Calculated properties

| Compound | Symmetry | Method | Remark | Highest phonon wavenumber at q = 0 (without LO–TO splitting) [1/cm] |
|---|---|---|---|---|
| trigonal rubidium yttrium scandium sulfide Rb<sub>2</sub>YScS<sub>4</sub> | P-3m1 | PET-OMat-S (machine-learned potential) | without LO-TO splitting | 328 |
| SrCrNiP2 | I-4m2 | DFT (r2SCAN) | without LO-TO splitting | 420 |
| Ti3WCo2 | P4/mmm | DFT (PBEsol) | without LO-TO splitting | 329 |
| rhombohedral Mg-Au-Zn-Al compound MgAu<sub>4</sub>Zn<sub>2</sub>Al | R-3m | DFT (PBEsol) | without LO-TO splitting | 268 |
| YWO4 | C2/c | DFT (PBEsol) | without LO-TO splitting | 811 |
| tetragonal Nb-Ga compound NbGa | I4<sub>1</sub>/amd | PET-OMAD-S (machine-learned potential) | without LO-TO splitting | 299 |
| orthorhombic Ga<sub>5</sub>NPAs<sub>3</sub> | Imm2 | DFT (PBEsol) | without LO-TO splitting | 425 |
| tetragonal cesium magnesium bromide Cs<sub>2</sub>MgBr<sub>4</sub> | I4/mmm | DFT-LDA | without LO-TO splitting | 230 |
| monoclinic strontium tin selenide Sr<sub>5</sub>SnSe<sub>6</sub> | C2/m | SevenNet-0 (machine-learned potential) | without LO-TO splitting | 143 |
| Sc5Zn4Al | P4/mmm | DFT (PBEsol) | without LO-TO splitting | 283 |
| MgPtGa3 | I4mm | DFT (PBEsol) | without LO-TO splitting | 242 |
| AgGeSiP3 | Cm | DFT (PBEsol) | without LO-TO splitting | 489 |
| Cs2SrPb2Se4 | C2/m | MACE-MPA-0 (machine-learned potential) | without LO-TO splitting | 171 |
| monoclinic magnesium cadmium chloride MgCd<sub>2</sub>Cl<sub>6</sub> | C2/m | rVV10 | without LO-TO splitting | 285 |
| orthorhombic scandium zirconium nitride Sc<sub>4</sub>ZrN<sub>5</sub> | Immm | DFT (PBEsol) | without LO-TO splitting | 568 |
| orthorhombic titanium molybdenum silicide TiMoSi | Pnma | DFT (PBEsol) | without LO-TO splitting | 464 |